{"compound": "LiMoSiO4", "space_group": "Cmcm", "method": "r2SCAN+U shifted to the HSE06 gap", "refractive index at long wavelengths": 1.94, "electronic permittivity": 3.75, "refractive index at 589 nm": 1.98, "birefringence at long wavelengths": 0.070, "birefringence at 589 nm": 0.080, "Abbe number": 30}
{"compound": "Pd₂Au₃Al₂", "space_group": "C2/m", "method": "r2SCAN", "resistivity times mean free path along worst axis [×10⁻¹⁶ Ω m²]": 13.6}
{"compound": "AgCuAl₂S₄", "space_group": "I-42m", "method": "r2SCAN", "shear modulus [GPa]": 28.1, "Young's modulus [GPa]": 75.5, "Poisson ratio": 0.34, "density [g/cm³]": 3.73, "hydrostatic bulk modulus [GPa]": 80.6, "universal anisotropy index": 0.78}
{"compound": "C₃H₁₁Br₃InNSi", "space_group": "P2₁/c", "method": "r2SCAN+rVV10", "nearest neighbours (N–H) [Å]": 1.03, "nearest neighbours (H–C) [Å]": 1.09, "nearest neighbours (N–Si) [Å]": 1.83, "nearest neighbours (N–In) [Å]": 2.19, "nearest neighbours (In–Br) [Å]": 2.50}
{"compound": "Ca₃Ni₆PtB₂", "space_group": "R-3m", "method": "r2SCAN", "states at the Fermi level per eV per atom of its element (Ca 3d)": 0.12, "states at the Fermi level per eV per atom of its element (Ni 3d)": 0.15, "states at the Fermi level per eV per atom of its element (Pt 5d)": 0.092, "states at the Fermi level per eV per atom of its element (B 2p)": 0.17}
{"compound": "SrFe₂Al₃", "space_group": "Cmcm", "method": "r2SCAN", "volume [Å³ per atom]": 18.6}
{"compound": "CoInSn₂Te", "space_group": "P4/mmm", "method": "r2SCAN+rVV10", "mean Bader basin volume (Co) [Å³]": 14.8, "mean Bader basin volume (In) [Å³]": 21.9, "mean Bader basin volume (Sn) [Å³]": 23.5, "mean Bader basin volume (Te) [Å³]": 37.4}
{"compound": "PuSbO₄(OH)₂", "space_group": "P-1", "method": "r2SCAN", "sizes of spin moments (with spin-orbit coupling, Pu) [μB]": 2.58, "net spin moment (with spin-orbit coupling) [μB per formula unit]": 2.86}
{"compound": "BiPdSbO6", "space_group": "P312", "method": "r2SCAN", "bulk over shear modulus": 2.35, "longitudinal sound speed [km/s]": 5.64, "transverse sound speed [km/s]": 2.94, "mean sound speed [km/s]": 3.29, "Debye temperature [K]": 414, "minimum lattice thermal conductivity [W/(m K)]": 1.1}
{"compound": "YbC₆", "space_group": "P6₃/mmc", "method": "r2SCAN", "calculated band gap [eV]": 0.00, "experiment": "band gap 0 eV (a metal, no gap)"}
{"compound": "Ra₄Pd", "space_group": "P2/m", "method": "r2SCAN+rVV10", "field gradient Vzz (Pd) [×10²¹ V/m²]": -1.89, "field gradient's asymmetry (Pd)": 0.39, "quadrupole coupling size (Pd) [MHz]": 30.1, "highest NQR line (Pd) [MHz]": 8.78}
{"compound": "Cs₆Au₂I₃Cl", "space_group": "C2/m", "method": "r2SCAN+rVV10", "electrons per atom (filled shells, Cs 5p)": 6.0, "band centre from the valence band top (filled shells, Cs 5p) [eV]": -7.29, "electrons per atom (filled shells, Au 5d)": 10, "band centre from the valence band top (filled shells, Au 5d) [eV]": -1.07, "electrons per atom (filled shells, I 5p)": 5.7, "band centre from the valence band top (filled shells, I 5p) [eV]": -0.78}
{"compound": "Fe3NiRh12", "space_group": "P4/mmm", "method": "r2SCAN", "plasma frequency [eV]": 4.27, "rms Fermi velocity [×10⁵ m/s]": 3.22, "resistivity times mean free path [×10⁻¹⁶ Ω m²]": 9.67, "lowest plasma frequency [eV]": 3.59, "highest plasma frequency [eV]": 4.57, "resistivity times mean free path along best axis [×10⁻¹⁶ Ω m²]": 8.57}
{"compound": "NiAuBi₂", "space_group": "P-3m1", "method": "r2SCAN", "mean Bader basin volume (Ni) [Å³]": 14.0, "mean Bader basin volume (Au) [Å³]": 24.1, "mean Bader basin volume (Bi) [Å³]": 25.9}
{"compound": "Mg₅NiPd₂In₂", "space_group": "P4/mbm", "method": "r2SCAN", "states at the Fermi level [per eV per atom]": 0.32}
{"compound": "Ca₄Mg₃FeSi₈O₂₄", "space_group": "P1", "method": "r2SCAN+U shifted to the HSE06 gap", "onset of direct absorption at 1 per μm [eV]": 6.37, "calculated onset above band gap [eV]": 2.44, "onset of direct absorption at 10 per μm [eV]": 7.28, "direct absorption at 589 nm [per μm]": 0.00, "efficiency of an ideal solar cell 0.5 μm thick by direct absorption [%]": 0.0}